Calculated properties

Ca$_{4}$TeSI$_{2}$ (P2/m, monoclinic) was studied in r2SCAN, where its average distance from I to its 6 nearest neighbors equals 3.326 angstrom.
Within HSE06, Rb2KInI4 (P2/m) is found to have an average distance from I to its 6 nearest neighbors of 3.638 angstrom.